According to r²SCAN-D4//ωB97X-D3(BJ), dissociative ionization of gaseous CrBr3 into CrBr2 + Br⁺ + 2 e⁻ by electron impact (remark: not checked against measurements) has a thermochemical threshold energy at 0 K of 14.49 eV. At the B2GP-PLYP-D3(BJ)//ωB97X-D3(BJ) level, the gas-phase dissociative ionization e⁻ + GaMe2F → GaMe2 + F⁺ + 2 e⁻ (remark: not checked against measurements) shows a thermochemical threshold energy at 0 K of 23.20 eV. According to ωB97M-V//ωB97X-D3(BJ), the gas-phase dissociative electron attachment e⁻ + PhCOOH → Ph + HOCO⁻ (parent molecule: benzoic acid) (remark: not checked against measurements) has a thermochemical threshold energy at 0 K of 3.15 eV. According to PBE0-D3(BJ)//ωB97X-D3(BJ), the gas-phase ion-pair formation e⁻ + SiCl2(thf) → SiCl2⁻ + THF⁺ + e⁻ (thf: tetrahydrofuran) (remark: not checked against measurements) has a thermochemical threshold energy at 0 K of 8.57 eV. According to CCSD(T)//ωB97X-D3(BJ), the gas-phase dissociative ionization e⁻ + SiH2FI → SiHFI⁺ + H + 2 e⁻ (remark: not checked against measurements) has a thermochemical threshold energy at 0 K of 11.58 eV. According to r²SCAN-D4//ωB97X-D3(BJ), gas-phase negative ion formation via e⁻ + CHFClBr → CHFBr + Cl⁻ (remark: not checked against measurements) has a thermochemical threshold energy at 0 K of -0.26 eV. At the ωB97M-V//ωB97X-D3(BJ) level, electron-impact cracking of CH2FCHF gas to CH2F⁺ + CHF + 2e⁻ (parent molecule: 1,2-difluoroethyl radical) (remark: not checked against measurements) shows a thermochemical threshold energy at 0 K of 12.68 eV. According to ωB97M-V//ωB97X-D3(BJ), the gas-phase dissociative electron attachment e⁻ + Al(NMe2) → Al + NMe2⁻ (remark: not checked against measurements) has a thermochemical threshold energy at 0 K of 3.34 eV. At the r²SCAN-D4//ωB97X-D3(BJ) level, the gas-phase dissociative ionization e⁻ + AsH(NHMe)2 → AsH(NHMe)⁺ + NHMe + 2 e⁻ (remark: not checked against measurements) shows a thermochemical threshold energy at 0 K of 9.43 eV. At the PBE0-D3(BJ)//ωB97X-D3(BJ) level, the gas-phase dissociative electron attachment e⁻ + GeCp2 → GeCp⁻ (rearranged) + Cp (remark: not checked against measurements) shows a thermochemical threshold energy at 0 K of 2.08 eV. At the CCSD(T)//ωB97X-D3(BJ) level, the gas-phase EI fragmentation CoFCl2 + e⁻ → [CoFCl]⁺ + Cl + 2e⁻ (remark: not checked against measurements) shows a thermochemical threshold energy at 0 K of 12.74 eV. At the r²SCAN-D4//ωB97X-D3(BJ) level, the gas-phase dissociative ionization e⁻ + ZrCl2(NMe2) → ZrCl2 + NMe2⁺ + 2 e⁻ (remark: not checked against measurements; a ground state's spin is unsure; the ion is taken intact, though it has a lower isomer) shows a thermochemical threshold energy at 0 K of 12.57 eV. At the PBE0-D3(BJ)//ωB97X-D3(BJ) level, the gas-phase electron-impact dissociative ionization CoCl2(C2H4) + e⁻ → C2H4⁺ + CoCl2 + 2e⁻ (remark: not checked against measurements) shows a thermochemical threshold energy at 0 K of 10.81 eV. At the r²SCAN-D4//ωB97X-D3(BJ) level, the gas-phase dissociative electron attachment e⁻ + SnH3(NHtBu) → SnH2(NHtBu)⁻ + H (remark: not checked against measurements) shows a thermochemical threshold energy at 0 K of 1.11 eV. At the B2GP-PLYP-D3(BJ)//ωB97X-D3(BJ) level, the gas-phase dissociative electron attachment e⁻ + n-C4H10 → C2H5⁻ + C2H5 (parent molecule: butane) (remark: not checked against measurements) shows a thermochemical threshold energy at 0 K of 3.92 eV. At the CCSD(T)//ωB97X-D3(BJ) level, the gas-phase dissociative electron attachment e⁻ + nPrOH → C2H5⁻ + CH2OH (parent molecule: 1-propanol) (remark: not checked against measurements) shows a thermochemical threshold energy at 0 K of 3.86 eV.